Calculations on the (130) surface of CaSiO3 (monocalcium silicate) (Imma, #74) with DFT-r2SCAN yield an ionization energy of 6.27 eV.

With DFT-r2SCAN, we obtain for LiNd2RuO6 (011) (P2_1/c, #14) (remark: 4f levels left out) an ionization energy of 4.36 eV.